First-principles data

formula & space group & case & theory & volume [Å³/atom] \\
\hline
Li$_2$BeS$_2$ & Ibam, no. 72 & - & PBEsol & 14.4 \\
beta1-Cu$_3$Al & Fm-3m, no. 225 & +1% axial strain in the [001] direction & LDA & 11.7 \\
Al$_5$N$_2$PAs$_2$ & Cm, no. 8 & - & PBEsol & 16.3 \\
V$_2$In$_2$N & R-3m, no. 166 & - & MACE-MPA-0 (machine-learned potential) & 15.4 \\